Simulation summary

When Cd2TeO in P-4m2 is calculated with r2SCAN (remark: doubtful: the cell and its end members may not have kept one structure), the mixing energy relative to CdTe and CdO in the F-43m structure is 178.4 meV/atom.